First-principles data

| compound | space group | theory | occupied Te 5s band centre relative to EF [eV] | Te 5p orbital occupancy per atom | occupied Te 5p band centre relative to EF [eV] |
|---|---|---|---|---|---|
| PScTeY | R3m | r2SCAN | -11.90 | 4.6 | -3.49 |